Computed values

DFT-r2SCAN gives UPdSrO6 (P-31c) a formation energy per atom of -2.39 eV per atom.
DFT-r2SCAN predicts that W5Nb5Ta2 (C2/m) has a N(EF) of 0.81 per eV per atom.
DFT-r2SCAN gives ordered La2Mg0.5Zn2.5 (P4/mmm) a bulk modulus of 49 GPa.
r2SCAN+rVV10 gives UTeCl9 (P-1) an energy above the convex hull of 0.0 meV/atom, an E_coh of 3.31 eV per atom, a density of 3.55 g/cm^3 and a DFT+SOC formation energy of -1.465 eV per atom.